Simulation summary

Calculations on Al2Ca3Si2 (C2/m) with PBEsol yield a density of electronic states g(E) within roughly 0.4 eV on either side of the Fermi level of 0.352 states/eV per atom.